DFT results

Formula & Symmetry & System & Method & Result & expt. \\
\hline
CSe$_{4}$Y$_{5}$ & I4/m & (310)-oriented surface & DFT (r2SCAN) & electron work function 2.55 eV & - \\
Al$_{6}$N$_{24}$Y$_{25}$Zr$_{3}$ & P$\bar{3}$m1 & - & DFT (r2SCAN) & crystallographic density D$_{x}$ 5.54 g/cm³; atomisation energy per atom 6.09 eV atom⁻¹; Fermi-level density of states 0.167 per eV per atom & - \\
MgTa6S3 & I4/mmm & - & r²SCAN+rVV10 & theoretical E$_{gap}$ 0.00 eV & - \\
Al$_{2}$Li$_{2}$Pt & R$\bar{3}$m & (0001)-oriented surface & DFT (PBEsol) & E$_{surf}$ 0.83 J m-2 & - \\
BiGaO$_{6}$Te & P$\bar{3}$1c & (0001)-oriented surface & DFT (r2SCAN) & E$_{vac}$ − E$_{VBM}$ 5.48 eV & - \\
Ag$_{2}$O$_{3}$Zr & C2/m & - & DFT (r2SCAN) & cell volume per atom 15.2 Å^3/atom & - \\
RaZrO3 & Pm-3m & - & DFT (r2SCAN) & magnetic moment 0.00 μ_B/atom & - \\
Li17Mg18Ni4 & I4/mmm & (001) surface, no spin & DFT (PBEsol) & E$_{surf}$ 0.43 J m-2 & - \\
Rb3Li3Zn3TeS5 & Imm2 & P on S's site & r²SCAN+rVV10, against HSE06's band edges & dopant acceptor level above the VBM 0.69 eV; energy separation between the deepest defect level and the nearest band edge 0.69 eV & - \\
BaIn$_{2}$Te$_{4}$ & Cccm & - & r²SCAN+rVV10 & cell volume per atom 38.2 Å^3/atom & - \\
Pd7Tl & P4/mmm & - & DFT (r2SCAN) & elastic shear modulus 41 GPa; modulus of elasticity in tension 112 GPa & - \\
Ag$_{3}$In$_{4}$O$_{8}$ & R$\bar{3}$m & - & DFT (r2SCAN) & cell volume per atom 15.6 Å^3/atom & - \\
Y$_2$MnIr$_5$B$_2$(201) & P4/mbm, no. 127 & - & DFT (r2SCAN) & electron work function 3.84 eV & - \\
BiInS$_{3}$ & P2$_{1}$/m & - & r²SCAN+rVV10 & ΔE$_{f}$ -0.59 eV atom⁻¹ & - \\
zirconium mononitride & P6$_{3}$/mmc & - & r²SCAN+rVV10 & crystallographic density D$_{x}$ 7.28 g/cm³; atomisation energy per atom 7.42 eV atom⁻¹; Fermi-level density of states 0.101 per eV per atom & ZrN (Fm-3m): density = 7.32 g/cm³ (theoretical density); ZrN (NaCl type, Fm-3m): cohesive energy = 7.25 eV per atom \\
AsGa$_{3}$Se$_{3}$ & Pmm2 & - & r²SCAN+rVV10 & elastic shear modulus 28 GPa; modulus of elasticity in tension 69 GPa & - \\